First-principles data

Formula, Space group, Case, Functional, Remark, Result
monoclinic ZrO2, No. 14, "hydrogen in an interstitial position (H_{i}), net spin 1 μB at charge 0 and 0 μB at charge -1, in a metastable form at charge 0", HISS, one charge is never the lowest (negative U); such values missed their lab check, "relaxation energy (charge 0, from the geometry of charge -1) 1.80 eV; relaxation energy (charge -1, from the geometry of charge 0) 2.04 eV"
amorphous Si3N4 with 4.3 NH2 and 4.3 NH per nm², -, "reaction N-H* + HfCp2Me2 → N-Hf(C5H5)2Me* + CH4 (HfCp2Me2 = bis(cyclopentadienyl)dimethylhafnium) at a full inhibitor layer of acetylacetone (enol) (bound by Hacac + NH2* → C5H7O2* + NH3; 3.4 per nm²), 1.16 nm² cell, gas at 10 Pa", transition-state theory on HSE06-D3(BJ)//r2SCAN+rVV10, "not checked against measurements; from a constrained structure, not a true saddle; its edge-sharing tetrahedra may be unusually reactive; one patch of a glass that a learned potential made; the final products' energy is unknown; the slab has a lower form; with estimated vibrations", "log10 of the net rate per site in s⁻¹, ignoring competing reactions (150 °C) -91.8; log10 of the net rate per site in s⁻¹, ignoring competing reactions (250 °C) -74.9; log10 of the net rate per site in s⁻¹, ignoring competing reactions (350 °C) -63.3"